First-principles data

Bi2OS2 (P4/nmm), interstitial H / HSE06 / charge-state transition level (+1/0) referenced to the VBM 1.28 eV / charge-state transition level (+1/0) under the CBM 0.00 eV
zinc-blende gallium phosphide, pair made of magnesium replacing gallium and a gallium vacancy / HSE06 (remark: Mg_Ga–v_Ga can rearrange into a lower defect) / charge-state transition level (-2/-3) referenced to the VBM 1.38 eV / charge-state transition level (-2/-3) under the CBM 0.86 eV / charge-state transition level (-3/-4) referenced to the VBM 1.70 eV / charge-state transition level (-3/-4) under the CBM 0.54 eV